First-principles data

Gd1 O3 Sb1 (No. 11) by r²SCAN → largest atomic moment 6.83 μB, magnetisation 0.00 T, lead of parallel spins over the best other order -4 meV per magnetic atom
MgNiO2 (R-3m) by r2SCAN+U → largest atomic moment 1.69 μB, magnetisation 0.00 T, lead of parallel spins over the best other order -3 meV per magnetic atom
Fe1 Mn1 O6 Yb2 (No. 14) by r²SCAN (remark: the magnetic order is undecided) → largest atomic moment 3.78 μB, magnetisation 0.22 T, lead of parallel spins over the best other order -51 meV per magnetic atom
K2Bi3Sc2TiOs3O18 (P3) by HSE06 → largest atomic moment 1.37 μB, magnetisation 0.00 T, lead of parallel spins over the best other order -59 meV per magnetic atom
Cu1 F5 Mo1 (No. 15) by r2SCAN+U → largest atomic moment 1.69 μB, magnetisation 0.00 T
B4 Co2 Mn1 (No. 71) by r²SCAN → largest atomic moment 2.43 μB, magnetisation 0.00 T, size of the spin polarisation at Fermi level 0.00 %, lead of parallel spins over the best other order -84 meV per magnetic atom
Ga1 Mn2 Ni3 (No. 12) by r²SCAN → largest atomic moment 3.68 μB, magnetisation 1.52 T, size of the spin polarisation at Fermi level 18 %, lead of parallel spins over the best other order 38 meV per magnetic atom
Cr1 Mn1 Ti2 (No. 225) by r²SCAN → largest atomic moment 2.41 μB, magnetisation 0.56 T, size of the spin polarisation at Fermi level 75 %, lead of parallel spins over the best other order 37 meV per magnetic atom